DFT results

According to optB86b-vdW, bilayer α-In2Se3 (tetrahedral sides facing each other) sliding from AcBbA BcCaB to AcBbA CaAbC stacking (under -4% biaxial strain, stacking listed bottom to top, anions in uppercase) (remark: not checked against measurements) has a 2D elastic constant C11 of one layer of 85.5 N/m and a 2D elastic constant C12 of one layer of 38.7 N/m.
According to DFT (LDA), a parallel-aligned WS2 bilayer undergoing in-plane interlayer translation from AbA BcB to AbA CaC registry (compressive normal stress of 4 GPa across the layers, letters run bottom to top, capital letters denote anions) (remark: not checked against measurements) has a 2D elastic constant C11 of one layer of 158.4 N/m and a 2D elastic constant C12 of one layer of 32.1 N/m.
According to DFT (LDA), 2L BN (parallel stacking, Ab Bc → Ab Ca sliding) (compressive normal stress of 1 GPa across the layers, letters run bottom to top, capital letters denote anions) (remark: not checked against measurements) has a 2D elastic constant C11 of one layer of 299.1 N/m and a 2D elastic constant C12 of one layer of 70.7 N/m.
At the DFT (LDA) level, a parallel bilayer of MoSe2 sliding from AbA BcB to AbA CaC stacking (at +1% biaxial strain, sites lettered from the bottom, anions in capitals) (remark: not checked against measurements) shows a 2D elastic constant C11 of one layer of 115.3 N/m and a 2D elastic constant C12 of one layer of 24.7 N/m.
At the r2SCAN+rVV10 level, untwisted (0°) bilayer InSe under in-plane interlayer translation from AbbA BccB to AbbA CaaC (compressive normal stress of 2 GPa across the layers, letters run bottom to top, capital letters denote anions) (remark: not checked against measurements) shows a 2D elastic constant C11 of one layer of 59.9 N/m and a 2D elastic constant C12 of one layer of 17.5 N/m.
At the rev-vdW-DF2 level, a bilayer of α-In2Se3-type In2S3 (fourfold side up) on α-In2Se3-type In2S3 (fourfold side down) sliding from AbBcA BaCcB to AbBcA CbAaC stacking (stacking sequence read from the bottom up, capital letters denote anions) (remark: not checked against measurements) shows a 2D elastic constant C11 of one layer of 78.2 N/m and a 2D elastic constant C12 of one layer of 28.0 N/m.
At the DFT (LDA) level, 2L-PtS2 (antiparallel, AbC AcB → AbC BaC sliding) (under +4% biaxial strain, stacking listed bottom to top, anions in uppercase) (remark: not checked against measurements) shows a 2D elastic constant C11 of one layer of 80.7 N/m and a 2D elastic constant C12 of one layer of 12.8 N/m.